DFT results

Crystal	Space group	System	Theory	Result	experiment
LuSF	No. 62	-	DFT (r2SCAN)	shear modulus 58 GPa	-
YMgCd2	No. 225	-	DFT (r2SCAN)	phonon-limited resistivity at 300 K along the best direction in r2SCAN 11.02 μΩ cm; ratio of the highest to the lowest resistivity by direction in r2SCAN 1; phonon-limited resistivity at 77 K by Ziman's formula in r2SCAN 2.16 μΩ cm; rise of the phonon-limited resistivity with temperature at 300 K in r2SCAN 0.35 % per K; Drude lifetime of the electrons at 300 K in r2SCAN 15.3 fs; plasma energy in r2SCAN 5.38 eV	-
Sn3O4	C2/m	-	hybrid DFT (HSE06)	calculated band gap 1.87 eV	Sn3O4 (phase not stated): band gap 2.9 eV (approximate value)
Ba3Au2Sc2O5	No. 139	-	DFT (r2SCAN)	density 7.20 g/cm³; energy above competing phases 26 meV/atom; cohesive energy 5.69 eV/atom	-
Bi4Cd2O7I2	No. 4	-	r2SCAN, of the electrons alone, at long wavelengths	birefringence 0.107; refractive index 2.311	-
Li2BeSi	R-3m	-	DFT (r2SCAN)	resistivity at 300 K 30.4 μΩ cm	-
KAg2NbS4	No. 121	gap: own, wavelength: 589, thickness: 500	DFT-PBE	calculated height of the onset of absorption above the band gap 0.02 eV; calculated Kane energy of the transition across the least direct gap 1.31 eV; spread of the onset of absorption between polarisations 0.30 eV; absorption coefficient at 589 nm 15.27 per μm; limiting solar efficiency of a film 500 nm thick 29.7 %	-
RbSrBi	No. 62	-	r2SCAN+rVV10	share of the heat-carrying phonons' scattering that is by four-phonon collisions at 300 K by the Boltzmann equation in r2SCAN 12 %; lattice thermal conductivity in its best direction at 300 K by the Boltzmann equation in r2SCAN 1.22 W/(m K)	-
KNa2AgBr4	No. 119	-	r2SCAN+rVV10	formation energy -1.46 eV per atom	-
NaCuCO3	No. 62	-	an independent-particle absorption spectrum (r2SCAN+rVV10, shifted to HSE06's gap)	birefringence at 589 nm 0.297; refractive index at 589 nm 1.91; calculated height of the onset of absorption above the band gap 0.39 eV	-
Tl2GeCl4	No. 41	-	r2SCAN+rVV10	volume 29.5 Å³ per atom	-
K2AuAs	No. 63	-	hybrid DFT (HSE06)	formation energy -0.56 eV per atom	-
NdBr3 (neodymium tribromide)	No. 148	-	r2SCAN+rVV10	density 4.26 g/cm³	NdBr3 (Cmcm): density 5.3 g/cm³
Ca(OCN)2	No. 12	-	rev-vdW-DF2	volume 14.5 Å³ per atom	-
ThAl3	P63/mmc	-	DFT (r2SCAN)	net magnetic moment 0.00 μB per atom	-
CsSiI3	No. 221	-	r2SCAN+rVV10	net magnetic moment 0.00 μB per atom	-